Calculations on hcp Ar (space group P63/mmc) with evGW0@r2SCAN yield a calculated band gap of 14.05 eV. Experiment gives Ar (fcc, Fm-3m) a band gap of 14.2 eV.
With HSE06+D3(BJ), we obtain for W2SnS3Se3 (space group Cm) (-0.8% (001) biaxial strain) a volume of 19.3 Å³/atom.
Calculations on ordered ScAl0.25Ga0.75 (space group Cm) (at 10 GPa) with r2SCAN meta-GGA yield a lattice constant a of 6.768 Å, a lattice constant b of 8.075 Å, a lattice constant c of 5.447 Å, a density of 4.868 g/cm³, a mean distance to the nearest neighbour of 2.658 Å and a shortest distance from Al to its first shell of neighbours of 2.548 Å.
Calculations on ordered AlP0.4As0.2Sb0.4 (space group I-4m2) with DFT (PBEsol) (remark: doubtful) yield a static dielectric constant of 12.1.
With DFT (PBEsol), we obtain for Ag2CdVTe4 (space group I-42m) a formation energy of -0.08 eV/atom.
Calculations on TaIr5Al4 (space group P4/mmm) with DFT (PBEsol) (remark: without LO-TO splitting) yield a highest zone-center phonon frequency of 450 cm-1.
Calculations on Zr2N (space group P4_2/mnm) with MS-PBEl yield a formation energy of -1.23 eV/atom.
Calculations on InNbO4 (space group Cmcm) with r2SCAN meta-GGA yield a formation energy of -2.37 eV/atom.
With PET-OMat-S (machine-learned potential), we obtain for Ga5AlP4As2 (space group P3m1) (uniaxial [11-20] strain of -1%) a lowest optical phonon at the zone centre (negative if imaginary) of 39.30 cm⁻¹.
With DFT (PBEsol), we obtain for ordered Cs0.5K1.5Pb2O3 (space group R3) a mean electronic relative permittivity of 5.045, a long-wavelength refractive index (mean over directions) of 2.246 and a birefringence (extraordinary less ordinary index) of -0.008.
With DD-RSH-CAM, we obtain for Ga2Se3 (space group I4_1md) (-1.2% (001) biaxial strain) a calculated band gap of 3.30 eV. Experimentally, unstrained Ga2Se3 (phase not stated) has a band gap of 2.0 eV.
Calculations on RbAuH3 (space group I4/mmm) with optPBE-vdW yield a bulk modulus of 16 GPa.
With DFT (PBEsol), we obtain for fcc Sn (remark: doubtful) a density of states within about 0.4 eV of the Fermi level of 0.463 states/eV per atom.
With DFT (PBEsol), we obtain for CuAl5 (space group P2/m) a density of states within about 0.2 eV of the Fermi level of 0.374 states/eV per atom, a shear modulus (Hill average) of 30.81 GPa, a Young's modulus (Hill average) of 83.13 GPa, a Poisson's ratio (Hill average) of 0.349, a longitudinal speed of sound in a polycrystal of 6.079 km/s and a transverse speed of sound in a polycrystal of 2.927 km/s.
Calculations on chalcopyrite ZnSnP2 with r2SCAN meta-GGA yield a formation energy of -0.27 eV/atom. Experimentally, it has a formation enthalpy of -86.6 kJ/mol.
Calculations on V3Cu2 (space group I4/mmm) with DFT-LDA yield a volume of 12.0 Å³/atom.